Compound  Symmetry  System  Functional  Remark  Formation energy [eV per atom]  experimental value
Ag4TeO5  P-1  -  SevenNet-0 (machine-learned potential)  -  -0.48  -
SnIn3Au2  R-3m  25% unlike-species pairs, R-3m ordering  DFT (PBEsol)  -  -0.23  -
CdSnO3 (cadmium metastannate)  Pca2_1  -  DFT (PBEsol)  -  -1.43  -
Sr2GaTaO6  I4/m  -  LAK  doubtful: it includes the strain energy of another functional's geometry  -3.12  -
Ni2YGe2  I4/mmm  -  DFT (PBE)  -  -0.70  -
Al3ScO6  R-3  -  DFT (PBE)  doubtful: it includes the strain energy of another functional's geometry  -3.07  -
NiAgZr2  P4/mmm  -  DFT (PBE)  -  -0.17  -
NiCoV2Si2  R3m  -  DFT (PBE)  doubtful: it includes the strain energy of another functional's geometry  -0.41  -
PdCo3  P4/mmm  -  DFT (PBEsol)  -  0.06  -
ordered Ge0.5Sn0.5O  Cmc2_1  -  DFT (PBE)  doubtful: it includes the strain energy of another functional's geometry  -1.03  -
LiSbS2  P4/mmm  -  rSCAN  doubtful: it includes the strain energy of another functional's geometry  -0.73  -
SnNbS4  P-6m2  -  PET-OMat-S (machine-learned potential)  doubtful: it includes the strain energy of another functional's geometry  -0.49  -
CsFeTlF6  Imma  -  PBE+U  -  -2.54  -
ordered In0.5Al0.5P0.5Sb0.5  Pmm2  -  PET-OMAD-S (machine-learned potential)  -  -0.18  -
Pt2Pd4Si3  Amm2  -  DFT (PBE)  -  -0.69  -
Ti2TaHfO8  Pmmm  -  DFT (PBEsol)  -  -3.13  -
HgS (mercuric sulfide)  P6_3mc  relaxed from P63mc polymorph 2  WC  doubtful: it includes the strain energy of another functional's geometry  -0.20  HgS (cinnabar, P3121): formation enthalpy = -13.9 kcal/mol (red form)
Au2Ba2CS  P-6m2  -  DFT (PBEsol)  -  -0.21  -
ordered Mg0.5Zn0.5O  P3m1  -  DFT-LDA  doubtful: it includes the strain energy of another functional's geometry  -2.36  -
ordered Mg0.25Zn0.75Te  P3m1  -  r²SCAN+D3(BJ)  doubtful: it includes the strain energy of another functional's geometry  -0.63  -
ordered Hf0.5Ti0.5TaSi2  Pmmm  -  DFT (PBE)  doubtful: it includes the strain energy of another functional's geometry  -0.34  -
ZrHf2CAs  R3m  -  r2SCAN meta-GGA  -  -0.76  -
α-sodium disulfide  P-62m  -  PET-OMAD-S (machine-learned potential)  -  -0.84  formation enthalpy = -1.0288 eV/atom (β, single crystal, 298.15 K)
Nb2SeC  Imm2  -  r2SCAN meta-GGA  doubtful: it includes the strain energy of another functional's geometry  -0.51  -